Computed values

At the PBE0-D3(BJ)//ωB97X-D3(BJ) level, the gas-phase dissociative electron attachment e⁻ + YI3 → YI2 + I⁻ (remark: not checked against measurements) shows a thermochemical threshold energy at 0 K of 0.91 eV.

According to r²SCAN-D4//ωB97X-D3(BJ), the gas-phase dissociative electron attachment e⁻ + ScH(vinyl)2 → ScH(vinyl)⁻ + C2H3 (remark: not checked against measurements) has a thermochemical threshold energy at 0 K of 2.78 eV.

At the r²SCAN-D4//ωB97X-D3(BJ) level, the gas-phase dissociative ionization e⁻ + MgCl(NEt2) → MgCl + NEt2⁺ (rearranged) + 2 e⁻ (remark: not checked against measurements) shows a thermochemical threshold energy at 0 K of 8.01 eV.

At the B2GP-PLYP-D3(BJ)//ωB97X-D3(BJ) level, the gas-phase dissociative ionization e⁻ + AsH2(SiMe3) → AsH(SiMe3)⁺ (rearranged) + H + 2 e⁻ (remark: not checked against measurements) shows a thermochemical threshold energy at 0 K of 10.45 eV.

According to B2GP-PLYP-D3(BJ)//ωB97X-D3(BJ), the PbF + O⁻ channel of DEA to gaseous PbOF (remark: not checked against measurements) has a thermochemical threshold energy at 0 K of 1.26 eV.

According to r²SCAN-D4//ωB97X-D3(BJ), the gas-phase dissociative ionization e⁻ + AlMe3(NH3) → AlMe3⁺ + NH3 + 2 e⁻ (remark: not checked against measurements) has a thermochemical threshold energy at 0 K of 9.66 eV.

At the PBE0-D3(BJ)//ωB97X-D3(BJ) level, the gas-phase reaction e + Zn(SiCl3)Cl → SiCl3⁺ + ZnCl + 2e (remark: not checked against measurements) shows a thermochemical threshold energy at 0 K of 10.90 eV.

According to r²SCAN-D4//ωB97X-D3(BJ), the gas-phase ion-pair formation e⁻ + SiO(OH) → SiO⁺ + OH⁻ + e⁻ (remark: not checked against measurements) has a thermochemical threshold energy at 0 K of 12.56 eV.

At the PBE0-D3(BJ)//ωB97X-D3(BJ) level, the gas-phase dissociative ionization e⁻ + BH2Ph → BHPh⁺ + H + 2 e⁻ (remark: not checked against measurements) shows a thermochemical threshold energy at 0 K of 10.86 eV.

At the ωB97M-V//ωB97X-D3(BJ) level, the gas-phase dissociative ionization e⁻ + InH2(iPr) → InH2 + iPr⁺ + 2 e⁻ (remark: not checked against measurements) shows a thermochemical threshold energy at 0 K of 9.54 eV.

At the ωB97M-V//ωB97X-D3(BJ) level, the gas-phase ion-pair formation e⁻ + W(N2) → W⁻ + N2⁺ + e⁻ (remark: not checked against measurements; unsure, as CCSD(T) disagrees; includes a large, rough spin-orbit shift; a ground state's spin is unsure) shows a thermochemical threshold energy at 0 K of 15.63 eV.

According to ωB97M-V//ωB97X-D3(BJ), the gas-phase dissociative ionization e⁻ + W(iPr)F5 → W(iPr)F4 + F⁺ + 2 e⁻ (remark: not checked against measurements) has a thermochemical threshold energy at 0 K of 21.64 eV.